Relaxed structures from a DFT study of Si on Sb's site at the Al core of the 30° Shockley partial in AlSb (F-43m)

They can include metastable forms and reference structures, such as a clean host or a free molecule. Learned potentials proposed many of the starting structures, and made any amorphous part.

The defect in the dipole's cell (Al288Sb287Si, charge +1), relaxed in r2SCAN:
576
Lattice="23.3494 -21.4254 1.0394 22.1577 21.4254 -0.9375 0 0 17.4789" pbc="T T T"
Sb 13.608 10.249 -0.397
Al 16.15 11.128 -0.264
Al 31.292 11.134 -0.324
Sb 18.728 6.684 -0.208
Sb 26.31 6.667 -0.168
Al 21.257 7.564 -0.171
Al 28.821 7.558 -0.23
Sb 21.226 10.238 -0.191
Sb 28.787 10.228 -0.239
Al 23.751 11.123 -0.185
Sb 16.177 13.812 -0.243
Sb 23.751 13.799 -0.152
Al 18.716 14.695 -0.164
Al 26.269 14.688 -0.182
Sb 23.874 3.104 -0.078
Al 18.801 4.012 -0.132
Al 26.387 3.994 -0.099
Sb 18.782 17.375 -0.076
Sb 26.295 17.363 -0.103
Al 21.323 18.281 -0.047
Sb 14.118 -0.488 0.138
Sb 21.503 -0.45 0.072
Al 24.019 0.434 0.064
Al 31.757 0.413 0.143
Al 16.574 0.457 0.053
Al 21.652 -3.121 0.191
Al 14.141 -3.17 0.299
Al 29.284 -3.113 0.282
Sb 31.909 -7.562 0.427
Sb 34.442 -3.902 0.437
Al 11.683 -6.867 0.498
Al 34.434 -6.609 0.534
Sb 11.71 -4.237 0.506
Sb 9.135 -7.636 0.643
Al 6.64 -3.151 0.768
Al 37.014 -3.128 0.855
Sb 6.691 -0.458 0.927
Al 4.242 0.485 1.036
Sb 44.879 -0.462 1.161
Sb 37.257 -0.445 1.201
Al 42.38 0.452 1.221
Sb 4.606 3.141 1.313
Al 7.176 4.01 1.391
Sb 7.236 6.689 1.494
Al 37.614 4.097 1.565
Sb 37.622 6.752 1.634
Al 9.788 7.545 1.704
Al 34.911 0.628 1.779
Sb 12.44 3.072 1.827
Sb 35.104 3.254 1.797
Al 32.585 7.611 1.816
Sb 32.57 10.272 1.839
Al 12.339 11.168 1.764
Sb 14.909 6.682 1.871
Sb 30.091 6.685 1.948
Sb 17.426 10.246 1.934
Sb 10.433 -0.67 1.993
Al 14.968 4.004 1.956
Al 30.152 4.014 1.999
Sb 22.525 6.671 2.023
Al 17.446 7.568 1.963
Al 25.044 7.557 2.014
Sb 25.009 10.229 1.997
Al 19.96 11.128 1.991
Al 27.527 11.114 1.954
Sb 19.974 13.806 2.023
Sb 27.518 13.785 1.984
Al 22.503 14.696 2.043
Sb 20.077 3.114 2.076
Sb 27.657 3.099 2.086
Al 22.599 3.999 2.092
Sb 22.556 17.373 2.13
Al 25.08 18.28 2.109
Sb 25.329 -0.457 2.244
Al 27.85 0.425 2.219
Al 22.925 -17.386 2.347
Si 32.833 -0.461 2.265
Sb 17.735 -0.449 2.297
Al 12.819 0.446 2.255
Al 20.244 0.446 2.253
Sb 20.402 -18.294 2.378
Sb 22.993 -14.71 2.434
Al 25.523 -13.818 2.448
Sb 22.936 -4.012 2.382
Al 17.879 -3.122 2.406
Al 25.459 -3.128 2.392
Al 17.98 -13.797 2.491
Sb 17.978 -11.129 2.526
Sb 25.551 -11.139 2.482
Al 28.085 -10.25 2.532
Al 20.497 -10.243 2.48
Sb 20.473 -7.571 2.465
Sb 28.086 -7.569 2.506
Al 15.421 -6.704 2.548
Al 22.995 -6.684 2.451
Sb 15.378 -4.03 2.499
Sb 30.609 -3.984 2.49
Al 33.101 -2.911 2.523
Al 30.62 -6.665 2.586
Al 10.397 -3.284 2.617
Sb 33.162 -11.183 2.693
Al 12.934 -10.285 2.67
Sb 12.92 -7.624 2.708
Sb 35.705 -7.558 2.746
Al 7.87 -6.757 2.839
Sb 7.883 -4.093 2.901
Al 38.253 -6.708 2.969
Sb 38.303 -4.02 3.049
Al 8.157 0.457 2.997
Al 40.864 -3.146 3.149
Sb 3.072 -0.462 3.23
Al 0.58 0.459 3.287
Sb 41.059 -0.462 3.368
Al 38.575 0.496 3.4
Sb 8.5 3.081 3.56
Sb 38.801 3.155 3.729
Al 36.372 7.609 3.847
Al 11.078 3.909 3.944
Sb 11.073 6.613 3.918
Al 33.81 4.122 3.982
Sb 33.847 6.77 3.996
Al 13.607 7.551 4.032
Sb 13.608 10.247 3.974
Al 31.304 11.14 4.036
Al 28.825 7.569 4.137
Sb 28.794 10.239 4.129
Al 16.146 11.135 4.106
Sb 16.166 13.823 4.129
Al 31.639 0.429 4.224
Sb 16.257 3.112 4.182
Sb 31.383 3.105 4.192
Al 18.792 4 4.241
Sb 18.723 6.675 4.163
Sb 26.315 6.671 4.197
Al 21.253 7.56 4.2
Sb 21.228 10.236 4.178
Al 23.753 11.124 4.185
Sb 23.763 13.802 4.216
Al 18.707 14.699 4.206
Al 26.285 14.695 4.186
Sb 23.876 3.107 4.285
Al 26.386 3.998 4.258
Sb 18.762 17.38 4.295
Sb 26.338 17.375 4.263
Al 21.301 18.28 4.323
Sb 21.543 -0.454 4.426
Sb 29.116 -0.453 4.434
Al 16.411 0.449 4.449
Al 24.048 0.437 4.41
Sb 24.163 -18.29 4.527
Al 26.702 -17.385 4.545
Al 19.166 -17.381 4.58
Sb 26.779 -14.71 4.637
Al 21.736 -13.814 4.627
Sb 24.264 -7.574 4.645
Sb 19.152 -4.018 4.587
Sb 26.744 -4.016 4.598
Al 21.664 -3.125 4.557
Al 29.275 -3.123 4.631
Sb 13.88 -0.47 4.564
Sb 19.214 -14.707 4.664
Al 29.319 -13.826 4.708
Sb 21.752 -11.138 4.662
Sb 29.356 -11.143 4.73
Al 16.719 -10.254 4.724
Al 24.279 -10.25 4.662
Sb 16.697 -7.586 4.716
Al 19.21 -6.69 4.652
Al 26.794 -6.691 4.674
Al 14.099 -3.139 4.673
Sb 14.211 -11.163 4.82
Sb 31.909 -7.562 4.796
Sb 34.44 -3.907 4.767
Al 31.896 -10.257 4.852
Al 11.624 -6.694 4.874
Al 34.437 -6.616 4.894
Sb 11.59 -3.998 4.889
Sb 9.128 -7.618 5.009
Al 6.706 -3.158 5.132
Al 37.006 -3.145 5.235
Sb 6.97 -0.475 5.237
Al 4.44 0.453 5.368
Sb 44.786 -0.46 5.535
Sb 37.318 -0.463 5.584
Al 42.286 0.458 5.598
Sb 4.637 3.125 5.672
Al 7.195 4.001 5.741
Sb 7.246 6.684 5.851
Al 37.623 4.107 5.956
Sb 37.623 6.76 6.022
Al 35.051 0.714 6.127
Al 9.794 7.545 6.066
Al 12.339 11.171 6.132
Sb 12.4 3.046 6.22
Sb 35.092 3.319 6.178
Sb 14.898 6.663 6.245
Al 32.577 7.617 6.2
Sb 32.567 10.276 6.206
Al 14.947 3.979 6.335
Sb 30.084 6.683 6.317
Al 17.437 7.557 6.332
Sb 17.423 10.238 6.299
Al 27.526 11.109 6.325
Sb 20.085 3.113 6.442
Al 30.127 4.012 6.372
Sb 22.528 6.67 6.39
Al 25.047 7.554 6.381
Sb 25.01 10.226 6.366
Al 19.958 11.124 6.358
Sb 19.976 13.803 6.385
Sb 27.513 13.779 6.36
Al 22.505 14.696 6.406
Sb 27.635 3.104 6.455
Al 22.605 3.998 6.46
Sb 22.561 17.374 6.485
Al 25.086 18.285 6.461
Sb 17.765 -0.455 6.599
Sb 25.295 -0.462 6.617
Sb 32.781 -0.466 6.586
Al 20.266 0.445 6.585
Al 27.8 0.433 6.584
Al 22.909 -17.387 6.72
Sb 20.38 -18.294 6.755
Sb 22.983 -14.712 6.805
Al 25.512 -13.816 6.819
Sb 20.47 -7.572 6.841
Al 22.991 -6.688 6.824
Sb 15.38 -4.038 6.839
Sb 22.93 -4.015 6.757
Al 17.881 -3.127 6.76
Al 25.451 -3.132 6.762
Al 12.669 0.428 6.807
Al 17.982 -13.794 6.867
Sb 17.977 -11.127 6.903
Sb 25.544 -11.14 6.851
Al 28.078 -10.258 6.905
Al 20.496 -10.243 6.853
Sb 28.075 -7.578 6.876
Al 15.426 -6.71 6.902
Sb 30.575 -4.007 6.863
Al 33.121 -3.124 6.932
Al 12.933 -10.291 7.004
Sb 12.923 -7.631 7.001
Al 30.61 -6.69 6.959
Sb 33.164 -11.183 7.06
Sb 35.702 -7.554 7.115
Al 7.866 -6.768 7.218
Al 10.373 -3.28 7.192
Al 38.247 -6.696 7.347
Sb 7.863 -4.108 7.308
Sb 38.29 -4.005 7.441
Al 40.854 -3.139 7.527
Sb 3.107 -0.454 7.516
Al 0.606 0.459 7.592
Al 8.002 0.484 7.551
Sb 10.37 -0.663 7.808
Sb 41.009 -0.455 7.772
Al 38.506 0.49 7.896
Sb 8.462 3.112 7.95
Sb 38.78 3.154 8.128
Al 36.358 7.632 8.231
Al 11.056 3.925 8.326
Sb 11.064 6.624 8.291
Sb 13.608 10.249 8.341
Al 33.818 4.11 8.417
Sb 33.84 6.766 8.371
Al 13.603 7.553 8.402
Al 31.293 11.132 8.405
Sb 16.279 3.113 8.55
Sb 18.73 6.683 8.531
Al 28.821 7.555 8.514
Sb 21.227 10.237 8.547
Sb 28.788 10.225 8.501
Al 16.149 11.131 8.471
Sb 16.176 13.816 8.49
Sb 31.366 3.136 8.568
Al 18.804 4.01 8.607
Al 26.381 3.994 8.641
Sb 26.309 6.666 8.57
Al 21.259 7.562 8.569
Al 23.752 11.121 8.555
Sb 23.752 13.797 8.586
Al 18.716 14.697 8.57
Al 26.27 14.686 8.556
Sb 26.295 17.362 8.634
Al 31.511 0.476 8.748
Sb 23.871 3.103 8.66
Sb 18.782 17.376 8.652
Al 21.322 18.283 8.685
Sb 21.503 -0.452 8.806
Sb 29.037 -0.467 8.796
Al 24.018 0.432 8.79
Al 16.578 0.456 8.793
Sb 24.17 -18.292 8.884
Al 26.71 -17.39 8.9
Al 21.651 -3.123 8.928
Sb 14.121 -0.488 8.878
Al 19.147 -17.386 8.96
Sb 19.21 -14.711 9.039
Sb 26.781 -14.714 8.996
Al 21.732 -13.818 9
Sb 21.751 -11.143 9.033
Al 24.276 -10.255 9.035
Sb 24.261 -7.58 9.015
Al 19.198 -6.685 9.024
Al 26.789 -6.698 9.047
Sb 19.136 -4.011 8.959
Sb 26.734 -4.023 8.968
Al 14.142 -3.17 9.038
Al 29.261 -3.134 9.016
Al 29.324 -13.839 9.071
Sb 29.356 -11.155 9.098
Al 16.708 -10.247 9.097
Sb 16.681 -7.576 9.09
Sb 14.189 -11.127 9.194
Al 31.895 -10.266 9.222
Sb 31.905 -7.571 9.171
Al 11.683 -6.868 9.236
Sb 11.711 -4.239 9.245
Sb 34.461 -3.933 9.19
Al 34.438 -6.638 9.276
Sb 9.135 -7.637 9.376
Al 6.64 -3.152 9.505
Al 37.019 -3.071 9.632
Sb 6.691 -0.459 9.662
Al 4.242 0.485 9.768
Sb 44.872 -0.459 9.877
Al 42.37 0.453 9.933
Sb 37.157 -0.398 10.048
Sb 4.607 3.14 10.05
Al 7.176 4.009 10.13
Sb 7.236 6.688 10.234
Al 37.569 4.094 10.349
Sb 37.618 6.751 10.39
Al 9.788 7.543 10.443
Al 12.341 11.162 10.505
Sb 12.44 3.072 10.566
Sb 35.067 3.264 10.568
Sb 14.91 6.682 10.611
Al 32.571 7.637 10.567
Sb 32.563 10.292 10.577
Sb 10.433 -0.67 10.733
Al 14.969 4.004 10.696
Sb 30.087 6.683 10.696
Al 17.447 7.567 10.7
Sb 17.427 10.245 10.669
Sb 25.011 10.228 10.737
Al 19.96 11.128 10.728
Al 27.529 11.111 10.696
Sb 27.518 13.783 10.724
Sb 20.08 3.114 10.817
Sb 27.646 3.105 10.834
Al 22.603 3.997 10.836
Al 30.144 4.01 10.784
Sb 22.527 6.67 10.763
Al 25.048 7.554 10.757
Sb 19.974 13.806 10.758
Al 22.503 14.697 10.78
Al 25.08 18.28 10.845
Sb 32.724 -0.46 10.933
Sb 22.555 17.374 10.863
Sb 25.292 -0.463 10.99
Sb 17.743 -0.448 11.037
Al 12.82 0.446 10.994
Al 20.254 0.446 10.995
Al 27.793 0.434 10.98
Sb 20.395 -18.296 11.117
Al 22.919 -17.389 11.083
Sb 22.928 -4.016 11.123
Al 17.881 -3.121 11.146
Al 25.45 -3.133 11.136
Sb 22.989 -14.715 11.173
Al 17.973 -13.797 11.238
Al 25.519 -13.824 11.187
Sb 25.543 -11.148 11.221
Al 20.494 -10.244 11.221
Sb 20.47 -7.573 11.206
Sb 28.068 -7.587 11.247
Al 22.99 -6.688 11.192
Sb 15.379 -4.028 11.238
Sb 30.556 -4.021 11.24
Sb 17.976 -11.129 11.268
Al 28.076 -10.265 11.272
Al 15.421 -6.702 11.288
Al 30.6 -6.699 11.331
Al 33.078 -3.091 11.297
Sb 33.163 -11.185 11.434
Al 12.933 -10.28 11.413
Sb 12.921 -7.62 11.447
Al 10.397 -3.285 11.355
Al 35.04 0.722 11.371
Sb 35.713 -7.565 11.49
Al 7.871 -6.76 11.576
Sb 7.882 -4.095 11.639
Al 38.26 -6.707 11.706
Al 8.154 0.455 11.735
Sb 38.323 -4.025 11.786
Al 40.883 -3.145 11.887
Sb 3.073 -0.462 11.96
Al 0.582 0.459 12.01
Sb 41.139 -0.472 12.103
Al 38.648 0.415 12.176
Sb 8.498 3.08 12.299
Sb 38.803 3.109 12.47
Al 36.363 7.622 12.595
Al 11.077 3.908 12.683
Sb 11.072 6.612 12.658
Sb 33.828 6.822 12.744
Sb 13.608 10.245 12.716
Al 33.861 4.185 12.767
Al 13.607 7.549 12.773
Al 16.149 11.129 12.843
Al 31.301 11.146 12.782
Sb 16.257 3.113 12.922
Sb 31.426 3.107 12.946
Sb 18.723 6.676 12.902
Sb 26.317 6.67 12.943
Al 21.254 7.56 12.94
Al 28.83 7.563 12.89
Sb 21.227 10.237 12.916
Sb 28.795 10.236 12.873
Al 23.753 11.125 12.925
Sb 16.172 13.813 12.863
Al 18.712 14.694 12.946
Al 26.284 14.696 12.925
Sb 23.879 3.107 13.033
Al 18.793 4.001 12.981
Al 26.389 3.996 13.017
Sb 23.762 13.804 12.955
Sb 18.773 17.372 13.033
Sb 26.335 17.376 13.002
Al 21.309 18.278 13.062
Sb 21.547 -0.452 13.176
Sb 29.034 -0.463 13.196
Al 16.414 0.45 13.188
Al 24.053 0.438 13.175
Al 31.532 0.416 13.162
Sb 24.163 -18.29 13.261
Al 19.147 -17.39 13.318
Al 26.701 -17.386 13.282
Sb 19.153 -4.016 13.328
Sb 26.731 -4.024 13.342
Al 21.665 -3.123 13.301
Sb 13.882 -0.469 13.303
Sb 19.215 -14.713 13.403
Sb 26.779 -14.71 13.375
Al 21.734 -13.817 13.366
Al 29.319 -13.826 13.448
Sb 21.751 -11.141 13.402
Al 24.276 -10.254 13.403
Sb 24.258 -7.579 13.386
Al 19.211 -6.687 13.393
Al 26.787 -6.698 13.418
Al 14.099 -3.138 13.412
Al 29.257 -3.128 13.395
Sb 29.357 -11.144 13.47
Al 16.721 -10.248 13.465
Sb 16.699 -7.58 13.457
Sb 31.913 -7.562 13.538
Sb 34.477 -3.912 13.532
Sb 14.214 -11.151 13.563
Al 31.898 -10.257 13.593
Al 11.623 -6.691 13.614
Al 34.446 -6.619 13.637
Sb 11.59 -3.995 13.629
Sb 9.127 -7.613 13.75
Al 6.705 -3.159 13.871
Al 37.063 -3.112 13.971
Sb 6.964 -0.475 13.976
Al 35.105 0.712 14.001
Al 4.433 0.454 14.106
Sb 44.828 -0.464 14.274
Al 42.34 0.455 14.331
Sb 37.437 -0.478 14.382
Sb 4.634 3.126 14.411
Al 7.193 4.001 14.48
Sb 7.246 6.683 14.591
Al 37.606 4.097 14.672
Sb 37.633 6.754 14.753
Al 9.793 7.545 14.806
Sb 35.125 3.237 14.885
Al 12.339 11.173 14.874
Sb 12.399 3.046 14.959
Sb 14.898 6.662 14.985
Al 32.571 7.636 14.95
Sb 17.423 10.238 15.04
Sb 32.564 10.291 14.956
Al 14.946 3.979 15.075
Al 30.162 3.988 15.127
Sb 22.527 6.672 15.131
Sb 30.091 6.669 15.068
Al 17.437 7.557 15.071
Al 25.047 7.555 15.124
Sb 25.009 10.228 15.106
Al 19.958 11.123 15.098
Al 27.525 11.112 15.065
Sb 19.976 13.802 15.128
Sb 27.512 13.781 15.1
Al 22.505 14.696 15.147
Sb 20.084 3.115 15.184
Sb 27.656 3.102 15.207
Al 22.604 3.999 15.203
Sb 22.561 17.374 15.229
Al 25.086 18.285 15.204
Sb 17.765 -0.454 15.34
Sb 32.98 -0.373 15.319
Al 20.265 0.447 15.331
Sb 25.312 -0.458 15.387
Al 27.825 0.433 15.388
Sb 20.391 -18.293 15.485
Al 22.914 -17.385 15.456
Sb 22.989 -14.709 15.543
Sb 22.932 -4.012 15.5
Al 17.882 -3.125 15.501
Al 25.453 -3.129 15.511
Al 12.667 0.428 15.545
Al 17.984 -13.792 15.602
Al 25.517 -13.812 15.558
Sb 17.981 -11.124 15.642
Sb 25.548 -11.136 15.591
Al 28.083 -10.25 15.644
Al 20.499 -10.241 15.593
Sb 20.472 -7.569 15.582
Sb 28.084 -7.57 15.615
Al 15.426 -6.707 15.642
Al 22.993 -6.685 15.566
Sb 15.38 -4.035 15.579
Sb 30.596 -3.986 15.603
Al 33.128 -3.035 15.644
Al 12.932 -10.284 15.745
Sb 12.923 -7.625 15.741
Al 30.618 -6.67 15.696
Sb 33.165 -11.183 15.801
Sb 35.705 -7.552 15.862
Al 10.371 -3.279 15.932
Al 7.865 -6.768 15.961
Sb 7.861 -4.107 16.048
Al 38.257 -6.714 16.083
Sb 38.316 -4.034 16.167
Al 40.872 -3.146 16.267
Sb 3.111 -0.454 16.263
Al 0.611 0.46 16.345
Al 7.998 0.484 16.291
Sb 10.368 -0.662 16.547
Sb 41.104 -0.469 16.516
Al 38.629 0.484 16.571
Sb 8.46 3.111 16.69
Sb 38.81 3.151 16.833
Al 36.364 7.634 16.95
Sb 11.063 6.623 17.031
Al 11.054 3.924 17.065
Al 33.848 4.085 17.079
Sb 33.856 6.747 17.097
Al 13.602 7.553 17.141
Sb 16.277 3.113 17.289
Sb 31.414 3.082 17.317
Sb 24.171 -18.29 17.625
Al 26.71 -17.388 17.64
Sb 29.19 -0.443 17.552
Al 19.166 -17.38 17.692
Sb 26.783 -14.712 17.736
Al 21.74 -13.812 17.738
Sb 19.137 -4.01 17.7
Sb 26.754 -4.009 17.707
Sb 19.22 -14.706 17.772
Al 29.326 -13.835 17.811
Sb 21.758 -11.137 17.772
Sb 29.359 -11.149 17.838
Al 16.71 -10.246 17.833
Al 24.283 -10.247 17.774
Sb 16.683 -7.575 17.829
Sb 24.271 -7.572 17.755
Al 19.199 -6.683 17.764
Al 26.8 -6.684 17.786
Sb 14.192 -11.127 17.93
Al 31.897 -10.258 17.961
